Simulation summary

With LDA, we obtain for Ge₂SbAlS₅ (P3m1, #156) a calculated smallest direct gap of 0.700 eV.
Calculations on InGaPAs (112̄0) (R3m, #160) (4.0 Å film) with PET-OMat-S (machine-learned potential) yield a surface energy of 0.38 J/m².
Calculations on a neutral Sn-on-Ge antisite defect (next to 2 Ge, 1 Si and 1 Sn) in Sn₃Ge₄Si₃ (P1, #1) (30-atom cell, from the pure elements) with r²SCAN+rVV10 (remark: doubtful: it includes the strain energy of another functional's geometry) yield an energy of formation of 0.12 eV.
With r2SCAN, we obtain for Mg₄PbP₂As₂ (P4/mmm, #123) a length of lattice vector a of 4.395 Å and a c lattice constant of 11.43 Å.
Calculations on MoReS₄ (C2/m, #12) with PBE+D3(BJ) yield a length of lattice vector a of 24.68 Å, a b of 3.115 Å, a c lattice constant of 5.444 Å, a ρ of 6.675 g/cm³, a mean nearest-neighbour distance of 2.387 Å and a β (conventional cell) of 102.6 °.
With MACE-MPA-0 (machine-learned potential), we obtain for Ta₃Nb₃CN₅ (Pm, #6) a mean atomic volume of 11.6 Å^3/atom.
With revPBE, we obtain for a slab model of the (110) surface of boron nitride (BN) (about 8 Å thick) an ionisation energy of 6.45 eV.
Calculations on SnGe (P-3m1) with PBE yield a length of lattice vector a of 4.363 Å, a c lattice constant of 7.292 Å, a ρ of 5.286 g/cm³, a mean nearest-neighbour distance of 2.656 Å and a minimum pair distance r_min (H atoms omitted) of 2.621 Å.
With PBEsol, we obtain for the (10-10) surface of wurtzite ZnO (P63mc) (8.4 Å film) a surface energy of 1.00 J/m².
Calculations on Pt2Se3Te (P-3m1) with PBE+D3(BJ) yield a length of lattice vector a of 3.848 Å and a c lattice constant of 19.42 Å.
Calculations on Co₃NiB₂ (110) (Fmm2, #42) (7.2 Å film) with PBE yield a calculated energy gap of 0.00 eV.
Calculations on C54 titanium digermanide (100) (Fddd, #70) (3.8 Å film) with PBE yield an electronic density of states near the Fermi level (within about 0.2 eV) of 0.688 states/eV per atom.
Calculations on CSi₃ (P3, #143) with GFN1-xTB (tight binding) yield a mean atomic volume of 15.9 Å^3/atom.
Calculations on ZrSiC₂ (112̄0) (R3m, #160) (9.9 Å film) with PBEsol yield a surface energy of 1.36 J/m².
Calculations on Sn₄S₃Se₅ (Cm, #8) with MACE-MPA-0+D3(BJ) (machine-learned potential) yield a bulk modulus B of 31 GPa.
With PBEsol, we obtain for dicalcium nitride hydride (Ca₂NH) (P3̄m1, #164) a length of lattice vector a of 3.461 Å and a c lattice constant of 6.073 Å.
Calculations on CuPt-ordered Ga₂PAs (112̄0) (R3m, #160) (5.9 Å film) with PBEsol+D3 yield an electron affinity χ of 4.97 eV.
With PBEsol, we obtain for a neutral Cu vacancy in Sr₂CuAsO₆ (Fm3̄m, #225) (40-atom cell) (remark: doubtful) an electronic density of states near the Fermi level (within about 0.4 eV) of 0.646 states/eV per atom.
Calculations on CoFe (R3̄m, #166) with PBE yield an electronic density of states near the Fermi level (within about 0.4 eV) of 1.163 states/eV per atom, a spin polarization near EF of -46.36 % and a maximum atom-resolved spin moment of 2.556 Bohr magnetons. In experiments on CoFe (Pm-3m), the ordered moment is 2.8 μB (for Fe, ordered alloy, approximate, neutron diffraction and magnetization).
With PBEsol, we obtain for a neutral P vacancy (site 2 of 6) in triclinic ruthenium tetraphosphide (30-atom cell, P-rich) an energy of formation of 3.29 eV.
With PBEsol, we obtain for a neutral Rb vacancy in Rb₂PdAgF₆ (I4/mmm, #139) (30-atom cell) an electronic density of states near the Fermi level (within about 0.4 eV) of 0.242 states/eV per atom.
With PBE, we obtain for KNaGeF₆ (110) (F4̄3m, #216) (11.7 Å film) a mean nearest-neighbour distance of 1.980 Å, a geometric slab thickness excluding atomic radii of 11.28 Å and a minimum interatomic distance of 1.795 Å.
Calculations on InGaAl₂O₆ (R3, #146) with r2SCAN yield a calculated maximum gap around the Fermi energy of 3.679 eV and a calculated E_gap (HOMO-LUMO) of 3.679 eV.
With PBE, we obtain for an In substitutional on Si (site 2 of 2) in SnSi₂Ge₃ (P3m1, #156) (1 in 8) a substitution energy E_sub of 0.34 eV.